DFT results

We ran r²SCAN+rVV10 on KSr5Pt6 in P-6m2 and found that its calculated density is 8.36 g/cm^3, its cohesive energy is 4.65 eV/atom and its Fermi-level density of states is 0.294 per eV per atom. When orthorhombic Lu3Ir in Pnma is calculated with r²SCAN+rVV10, the calculated density is 12.34 g/cm^3, the energy above the convex hull of competing phases is -7 meV per atom, the cohesive energy is 5.99 eV/atom and the Fermi-level density of states is 0.65 per eV per atom.